Computed values

## AlMe3 adsorbed on bare Ni(100), coverage 1.04 per nm², intact
vdW-DF2 results
remark: at best metastable, as a reacted form is lower in r2SCAN+rVV10
d_min(C_ads-Ni_surf): 2.07 angstrom

## CH₃N(C)CH₂CH₂N(CH)CH₃ on Al/Ni-terminated NiAl(110)
rev-vdW-DF2 results
d_min(C–Ni), adsorbate C to surface Ni: 1.88 angstrom
d_min(C–Al), adsorbate C to surface Al: 2.03 angstrom
d_min(N–Al), adsorbate N to surface Al: 2.05 angstrom
max. C-N bond length (adsorbate): 1.51 angstrom
C–C bond distance in the adsorbate: 1.53 angstrom